CdCl2-type NiCl2 [R-3m], at 3 GPa
functional: PBE+D3(BJ)
min. optical phonon freq. at Γ (imag. as negative): 181.5 cm-1

Zn2SSe [P-4m2], -1% uniaxial strain along [100]
functional: Stillinger-Weber (force field)
min. optical phonon freq. at Γ (imag. as negative): 137.9 cm-1

Mo2GeSi3 [Amm2]
functional: BLYP
min. optical phonon freq. at Γ (imag. as negative): 160.5 cm-1

MgZnRh4O8 [F-43m]
functional: SevenNet-0+D3(BJ) (machine-learned potential)
min. optical phonon freq. at Γ (imag. as negative): 87.11 cm-1

cubic CaF2
functional: SevenNet-0 (machine-learned potential)
min. optical phonon freq. at Γ (imag. as negative): 203.5 cm-1

LaLuO2S [P3m1]
functional: SevenNet-l3i5 (machine-learned potential)
min. optical phonon freq. at Γ (imag. as negative): 42.03 cm-1

PbGeC2 [P-4m2], -1% [110] uniaxial strain
functional: PET-OMat-S (machine-learned potential)
min. optical phonon freq. at Γ (imag. as negative): 130.0 cm-1

chalcopyrite CuGaSe2, +1% [110] uniaxial strain
functional: MACE-MPA-0 (machine-learned potential)
min. optical phonon freq. at Γ (imag. as negative): 64.12 cm-1